First-principles data

Within HSE06, intermetallic HfIr2In (space group P4/mmm) is found to have a calculated energy gap of 0.0 eV.